{"compound": "SiHCl3 adsorbed on the Rh (211) facet", "method": "r2SCAN+rVV10//rev-vdW-DF2", "remark": "the same calculation in rev-vdW-DF2 missed its lab check; some starts fell apart, so it may be short-lived; the slab's lower magnetic state isn't used", "E_ads (negative if bound) [eV]": -1.15, "energy of formation from HCl(g), SiH4(g) and H2(g) [eV]": -3.69}
{"compound": "MoOF adsorbed on Mo(321)", "method": "rev-vdW-DF2", "remark": "this method missed its lab check", "E_ads (negative if bound) [eV]": -6.45, "formation energy (reference phases: Mo(s), HF(g), H2O(g), H2(g)) [eV]": -2.91}